Calculated properties

α-beryllium oxide, As at the O position (As_O), -1 charge state, 1 × 10²⁰ defects per cm³, excluding phonon scattering by free carriers; PBEsol (partly with r2SCAN force constants) + T-matrix and Boltzmann transport (remark: the same calculation in r2SCAN missed its lab check on dopants that give free carriers; the defect's scattering is probably a little low; the change in the bonds probably reaches beyond the atoms calculated); 300 K lattice thermal conductivity k_⊥c 136 W/(m K); phonon thermal conductivity parallel to the c-axis at room temperature 149 W/(m K)
bixbyite indium(III) oxide, Nb at the In position (Nb_In), In site with C2 symmetry, charge state +2, free-carrier scattering neglected; PBEsol (partly with r2SCAN force constants) + T-matrix and Boltzmann transport (remark: the same calculation in r2SCAN missed its lab check on dopants that give free carriers; the defect's scattering is probably a little low); lattice thermal conductivity at room temperature for a defect concentration of 1 × 10¹⁷ cm⁻³ 12.8 W/(m K); lattice component of the thermal conductivity at room temperature with 1 × 10¹⁸ defects per cm³ 12.8 W/(m K); κ_L at room temperature with 1 × 10¹⁹ defects/cm³ 12.7 W/(m K); lattice thermal conductivity κ_L (300 K, 1e20 defects/cm³) 11.7 W/(m K); phonon thermal conductivity at room temperature and a defect density of 1 × 10²¹ cm⁻³ 8.20 W/(m K)
C (space group Fd-3m), Li on C's site, neutral, 3 unpaired electrons; r2SCAN + T-matrix and Boltzmann transport (remark: this method missed its lab check; leaves out scattering by the defect's spin or reorientation; rough, as an atom is too loosely held to be harmonic); lattice thermal conductivity at room temperature for a defect concentration of 1 × 10¹⁷ cm⁻³ 2300 W/(m K); lattice component of the thermal conductivity at room temperature with 1 × 10¹⁸ defects per cm³ 2150 W/(m K); κ_L at room temperature with 1 × 10¹⁹ defects/cm³ 1550 W/(m K); lattice thermal conductivity κ_L (300 K, 1e20 defects/cm³) 546 W/(m K); phonon thermal conductivity at room temperature and a defect density of 1 × 10²¹ cm⁻³ 111 W/(m K)
diamond-cubic germanium, substitutional Mg (Mg_Ge), -2 charge state, 1 × 10²⁰ defects per cm³, excluding phonon scattering by free carriers; HSE06 (partly with r2SCAN force constants) + T-matrix and Boltzmann transport (remark: the same calculation in r2SCAN missed its lab check on dopants that give free carriers); lattice thermal conductivity κ_L at room temperature in the mass-only approximation for defect scattering 59.3 W/(m K); κ_lat at room temperature with the defect modeled as a pure force-constant perturbation 38.2 W/(m K)
4H-silicon carbide, N interstitial defect (N_i), 4H polytype, neutral, 1 unpaired electron, 1e20 defects/cm³, averaged over directions; HSE06 (partly with r2SCAN force constants) + T-matrix and Boltzmann transport (remark: the same calculation in r2SCAN missed its lab check; leaves out scattering by the defect's spin or reorientation; from a small supercell, whose images affect the defect strongly); k_L (T = 300 K, boundary scattering length 20 nm) 26.3 W/(m K); k_L (T = 300 K, boundary scattering length 100 nm) 57.9 W/(m K); k_L (T = 300 K, boundary scattering length 1000 nm) 113 W/(m K)
rutile SnO2 (space group P42/mnm), As on Sn's site, charge +1, no free-carrier scattering, 1e20 defects/cm³, averaged over directions; PBEsol (partly with r2SCAN force constants) + T-matrix and Boltzmann transport (remark: the same calculation in r2SCAN missed its lab check on dopants that give free carriers; the defect's scattering is probably a little low); k_L (T = 300 K, boundary scattering length 20 nm) 9.69 W/(m K); k_L (T = 300 K, boundary scattering length 100 nm) 17.5 W/(m K); k_L (T = 300 K, boundary scattering length 1000 nm) 26.7 W/(m K)
3C-gallium phosphide, Si interstitial defect (Si_i), +2 charge state, 1 × 10²⁰ defects per cm³, excluding phonon scattering by free carriers; r2SCAN + T-matrix and Boltzmann transport (remark: this method missed its lab check on dopants that give free carriers; the defect's scattering is probably a little low); k_L (T = 300 K, boundary scattering length 20 nm) 5.89 W/(m K); k_L (T = 300 K, boundary scattering length 100 nm) 12.8 W/(m K); k_L (T = 300 K, boundary scattering length 1000 nm) 29.3 W/(m K)
wurtzite gallium nitride, Sb at the Ga position (Sb_Ga), +2 charge state, 1 × 10²⁰ defects per cm³, excluding phonon scattering by free carriers; HSE06 (partly with r2SCAN force constants) + T-matrix and Boltzmann transport (remark: the same calculation in r2SCAN missed its lab check on dopants that give free carriers; the defect's scattering is probably a little low); 300 K lattice thermal conductivity k_⊥c 157 W/(m K); phonon thermal conductivity parallel to the c-axis at room temperature 146 W/(m K)
α-Al2O3 (space group R-3c), P on Al's site, charge -2, P relaxed off the site, no free-carrier scattering, 1e20 defects/cm³, averaged over directions; PBEsol (partly with r2SCAN force constants) + T-matrix and Boltzmann transport (remark: the same calculation in r2SCAN missed its lab check on dopants that give free carriers); lattice thermal conductivity κ_L at room temperature in the mass-only approximation for defect scattering 36.4 W/(m K)
ZnInGaO4 (space group R3m), Mg on In's site, ordered model, charge +1, no free-carrier scattering, 1e20 defects/cm³, averaged over directions; r2SCAN + T-matrix and Boltzmann transport (remark: this method missed its lab check on dopants that give free carriers; the defect's scattering is probably a little low; the real, disordered material conducts heat much less well); k_L (T = 300 K, boundary scattering length 20 nm) 4.73 W/(m K); k_L (T = 300 K, boundary scattering length 100 nm) 7.67 W/(m K); k_L (T = 300 K, boundary scattering length 1000 nm) 12.6 W/(m K)
zinc-blende GaAs (space group F-43m), C on As's site, charge -1, no free-carrier scattering; r2SCAN + T-matrix and Boltzmann transport (remark: this method missed its lab check on dopants that give free carriers; the defect's scattering is probably a little low); lattice thermal conductivity at room temperature for a defect concentration of 1 × 10¹⁷ cm⁻³ 42.5 W/(m K); lattice component of the thermal conductivity at room temperature with 1 × 10¹⁸ defects per cm³ 42.3 W/(m K); κ_L at room temperature with 1 × 10¹⁹ defects/cm³ 40.2 W/(m K); lattice thermal conductivity κ_L (300 K, 1e20 defects/cm³) 30.4 W/(m K); phonon thermal conductivity at room temperature and a defect density of 1 × 10²¹ cm⁻³ 15.3 W/(m K)
wurtzite aluminum nitride (space group P6_3mc), Ta at the Al position (Ta_Al), 1×10^20 uncharged defects per cm³, each with 2 unpaired electrons; r2SCAN + T-matrix and Boltzmann transport (remark: this method missed its lab check; leaves out scattering by the defect's spin or reorientation); 300 K lattice thermal conductivity k_⊥c 102 W/(m K); phonon thermal conductivity parallel to the c-axis at room temperature 108 W/(m K)
monoclinic hafnia, Si at the Hf position (Si_Hf), defects of charge -2 at 1×10²⁰ cm⁻³, no scattering by free electrons or holes, mean over crystal directions; HSE06 (partly with r2SCAN force constants) + T-matrix and Boltzmann transport (remark: the same calculation in r2SCAN missed its lab check on dopants that give free carriers; the host's anharmonic force constants fit less well than usual); lattice thermal conductivity κ_L at room temperature in the mass-only approximation for defect scattering 12.2 W/(m K)
beta-gallium(III) oxide (space group C2/m), As at the Ga position (As_Ga), Ga_oct site, charge state +2, n_def = 1 × 10²⁰ cm⁻³, scattering by free carriers not included, isotropic average; r2SCAN + T-matrix and Boltzmann transport (remark: this method missed its lab check on dopants that give free carriers; the defect's scattering is probably a little low); k_L (T = 300 K, boundary scattering length 20 nm) 5.68 W/(m K); k_L (T = 300 K, boundary scattering length 100 nm) 9.26 W/(m K); k_L (T = 300 K, boundary scattering length 1000 nm) 14.1 W/(m K)
beta-silicon nitride, Li at the Si position (Li_Si), -3 charge state, 1 × 10²⁰ defects per cm³, excluding phonon scattering by free carriers; r2SCAN + T-matrix and Boltzmann transport (remark: this method missed its lab check on dopants that give free carriers; the defect's scattering is probably a little low; this method makes the pure crystal's conductivity far too high); 300 K lattice thermal conductivity k_⊥c 83.1 W/(m K); phonon thermal conductivity parallel to the c-axis at room temperature 152 W/(m K)
zinc-blende aluminum arsenide, Si at the As position (Si_As), -1 charge state, 1 × 10²⁰ defects per cm³, excluding phonon scattering by free carriers; r2SCAN + T-matrix and Boltzmann transport (remark: this method missed its lab check on dopants that give free carriers; the defect's scattering is probably a little low); κ_lat at room temperature with the defect modeled as a pure force-constant perturbation 83.7 W/(m K)